| formula | space group | measured | theory | result |
|---|---|---|---|---|
| LiMgGaF6 | P-31c | - | PBE | crystal density 3.66 g/cc; energy relative to competing phases 0 meV/atom; cohesive energy 4.41 eV per atom |
| EuRhC2 | Amm2 | - | r2SCAN | crystal density 7.98 g/cc; energy relative to competing phases 25 meV/atom; cohesive energy 5.97 eV per atom; total density of states (TDOS) at E_F 0.67 per eV per atom |
| NaB2AsO6 | I41/a | - | r2SCAN | crystal density 3.32 g/cc; energy relative to competing phases 40 meV/atom; cohesive energy 5.41 eV per atom |
| BaLaZnOsO6 | R3 | - | r2SCAN | crystal density 8.07 g/cc; energy relative to competing phases 29 meV/atom; cohesive energy 5.61 eV per atom |
| La2MnRuO6 | P21/c | - | r2SCAN | crystal density 7.16 g/cc; cohesive energy 6.14 eV per atom; total density of states (TDOS) at E_F 0.105 per eV per atom |
| AgAsH4S4 | C2 | - | r2SCAN | crystal density 2.85 g/cc; energy relative to competing phases 65 meV/atom; cohesive energy 2.80 eV per atom |
| InVCl3 | R-3 | - | r²SCAN+U+rVV10 | crystal density 3.37 g/cc; energy relative to competing phases 46 meV/atom |
| Ba2Co2O5 | Amm2 | - | r²SCAN+U | crystal density 5.93 g/cc |
| CsPt3Bi | Cmcm | - | r2SCAN | crystal density 10.78 g/cc; cohesive energy 4.19 eV per atom; total density of states (TDOS) at E_F 0.39 per eV per atom |
| Cs3NiO2(O2)2 | P-1 | - | r²SCAN+U | crystal density 4.00 g/cc; energy relative to competing phases 9 meV/atom |
| ErTi2Ga4 | I4/mmm | density 7.32 g/cm³ (YbMo2Al4 type, X-ray density, powder diffraction) | PBE | crystal density 7.25 g/cc; energy relative to competing phases -1 meV/atom; total density of states (TDOS) at E_F 0.77 per eV per atom |
| MgFeGe | P4/nmm | - | r²SCAN+rVV10 | crystal density 5.33 g/cc; energy relative to competing phases 47 meV/atom; cohesive energy 3.77 eV per atom; total density of states (TDOS) at E_F 0.41 per eV per atom |
| CaAuIn | Pnma | - | PBE | crystal density 7.92 g/cc; energy relative to competing phases -38 meV/atom; cohesive energy 3.10 eV per atom; total density of states (TDOS) at E_F 0.458 per eV per atom |
| K2NiPt2Se4 | Fmmm | - | r²SCAN+rVV10 | crystal density 6.28 g/cc; energy relative to competing phases 30 meV/atom; cohesive energy 4.05 eV per atom |
| zirconium silicon selenide | P4/nmm | density 5.98 g/cm³ (tetragonal, X-ray density) | r²SCAN+rVV10 | crystal density 5.91 g/cc; energy relative to competing phases -110 meV/atom; cohesive energy 5.74 eV per atom; total density of states (TDOS) at E_F 0.09 per eV per atom |
| Lu7Pt4Ge6 | Fmmm | - | r2SCAN | crystal density 11.88 g/cc; energy relative to competing phases 154 meV/atom; cohesive energy 5.44 eV per atom; total density of states (TDOS) at E_F 0.30 per eV per atom |
| TlIrF6 | R-3m | - | r2SCAN | crystal density 6.55 g/cc; energy relative to competing phases -46 meV/atom; cohesive energy 3.64 eV per atom |
| BaZnO2 | I-42d | - | r2SCAN | crystal density 6.18 g/cc; energy relative to competing phases 91 meV/atom |
| RbNaCdSe2 | I-4m2 | - | r²SCAN+rVV10 | crystal density 4.41 g/cc; energy relative to competing phases 14 meV/atom; cohesive energy 2.85 eV per atom |
| Ni2O(PO4) | I41/amd | - | r²SCAN+U | crystal density 4.54 g/cc; total density of states (TDOS) at E_F 0.20 per eV per atom |
| UNiGa2 | Cmcm | - | r2SCAN | crystal density 10.52 g/cc; cohesive energy 4.35 eV per atom; total density of states (TDOS) at E_F 0.74 per eV per atom |
| beta-MnO2 | P42/mnm | density 5.118 g/cm³ (pyrolusite (β), 298 K), cohesive energy 4.4716 eV per atom (tetragonal, 0 K) | r²SCAN+rVV10 | crystal density 5.29 g/cc; cohesive energy 5.13 eV per atom |
| strontium carbide-II | - | SrC2 (tetragonal, I4/mmm): density 3.2 g/cm³ | r2SCAN | crystal density 3.21 g/cc; cohesive energy 5.82 eV per atom |
| Rb2NaLuCl6 | I4/m | - | PBE | crystal density 3.19 g/cc; energy relative to competing phases -11 meV/atom; cohesive energy 3.67 eV per atom |